Within B3LYP-D4/C-PCM, the second transition state in the aqueous oxidation of the Si-H bond of Si(SiH3)(OH)2-H (a cluster model of silicon) by H2O2 with F⁻ (3 further explicit waters, etchant at 1 mol/L, its parts already together, multistep oxidation; at this point: H-O forms, Si-H breaks, O-O breaks and 2 H transfers) is found to have a Si–H(leaving group) distance of 1.606 angstrom and an imag. freq. (abs. value) of 645 cm⁻¹.
the first transition state in the aqueous oxidation of the Si-H bond of Si(SiH3)2(OH)-H (a cluster model of silicon) by H2O2 with HCl (3 further explicit waters, etchant at 1 mol/L, its parts already together, multistep oxidation; at this point: Si-O forms and H transfer) was studied in B3LYP-D4/C-PCM, where its Si–H(leaving group) distance equals 1.466 angstrom, its imag. freq. (abs. value) equals 524 cm⁻¹, its r(Si–O, forming) equals 2.437 angstrom and its angle θ between the incipient bond and the bond to the leaving group (LG) equals 76 deg.
Within B3LYP-D4/C-PCM, the first transition state in the aqueous oxidation of the Si-H bond of Si(SiH3)2(OH)-H (a cluster model of silicon) by ClO⁻ (3 further explicit waters, etchant at 1 mol/L, multistep oxidation; at this point: Si-O forms) is found to have a Si–H(leaving group) distance of 1.488 angstrom, an imag. freq. (abs. value) of 39 cm⁻¹, a r(Si–O, forming) of 2.239 angstrom and an angle θ between the incipient bond and the bond to the leaving group (LG) of 74 deg.
Within B3LYP-D4/C-PCM, the second transition state in the aqueous oxidation of the Si-H bond of Si(SiH3)2F-H (a cluster model of silicon) by ClO⁻ (3 further explicit waters, etchant at 1 mol/L, multistep oxidation; at this point: H-O forms, Si-H breaks and O-Cl breaks) is found to have a Si–H(leaving group) distance of 1.602 angstrom and an imag. freq. (abs. value) of 431 cm⁻¹.